{"formula": "amorphous Si3N4, surface groups: 4.3 NH2/nm² + 4.3 NH/nm²", "case": "RuO4 adsorbed on a full inhibitor layer of butyltrihydroxysilane (bound by Si(nBu)(OH)3 + NH2* → SiC4H11O3* + NH3; 3.4 per nm²), less one molecule per cell,, in-plane cell area 1.16 nm²", "xc": "r2SCAN+rVV10", "remark": "not checked against measurements; one patch of a glass that a learned potential made; the reference layer relaxed to a lower form; the slab has a lower form", "molecular adsorption energy (negative if bound) [eV]": -0.84}
{"formula": "amorphous HfO2 with 6.7 OH per nm²", "case": "methylsilane adsorbed, 1.19 nm² cell", "xc": "rev-vdW-DF2//r2SCAN+rVV10", "remark": "not checked against measurements; one patch of a glass that a learned potential made", "molecular adsorption energy (negative if bound) [eV]": -0.49}
{"formula": "H/Si(110) (1 H on each first-layer Si)", "case": "butanethiol adsorbed, in-plane cell area 1.25 nm²", "xc": "rev-vdW-DF2//r2SCAN+rVV10", "remark": "not checked against measurements", "molecular adsorption energy (negative if bound) [eV]": -0.39}
{"formula": "a-Al2O3 (7.2 OH/nm²)", "case": "MoO2Cl2 adsorbed on a full inhibitor layer of hexamethyldisilazane (bound by SiMe3(NHSiMe3) + H* → SiC3H9* + SiC3H11N; 2.7 per nm²), less one molecule per cell,, in-plane cell area 1.11 nm²", "xc": "r2SCAN+rVV10", "remark": "not checked against measurements; one patch of a glass that a learned potential made; the slab has a lower form", "molecular adsorption energy (negative if bound) [eV]": -1.25}